| crystal | case | functional | remark | common logarithm of the fraction of sites occupied by the intact molecule at equilibrium at 250 °C, disregarding reactions |
|---|---|---|---|---|
| α-cristobalite SiO2(101) with 4.9 single silanols per nm² | bis(cyclopentadienyl)ruthenium adsorbed, 1.63 nm² cell, gas at 10 Pa | transition-state theory on rev-vdW-DF2//r2SCAN+rVV10 | not checked against measurements | -6.9 |
| TiN(100) (clean surface) | Mo(CO)6 adsorbed on a full inhibitor layer of trimethoxy(phenyl)silane (bound by SiPh(OMe)3 → SiC8H11O2* + CH3O*; 1.1 per nm²), less one molecule per cell,, A = 1.78 nm², P = 10 Pa | transition-state theory on rev-vdW-DF2//r2SCAN+rVV10 | not checked against measurements; its electronic state is in doubt; with estimated vibrations | -0.9 |
| clean (0001) surface of ruthenium | tris(tert-butoxy)(hydroxy)silane adsorbed on a full inhibitor layer of aniline (bound by aniline → C6H6N* + ½ H2; 1.9 per nm²), A = 1.57 nm², P = 10 Pa | transition-state theory on rev-vdW-DF2//r2SCAN+rVV10 | not checked against measurements; with estimated vibrations | -3.4 |
| β-Si3N4(0001) with 6.0 OH and 6.0 NH per nm², carrying the product of O-H* + RuCp2 → O-Ru(C5H5)* + CpH | H2 adsorbed, A = 1.50 nm², P = 10 Pa | transition-state theory on HSE06-D3(BJ)//r2SCAN+rVV10 | not checked against measurements; the slab has a lower form | -4.9 |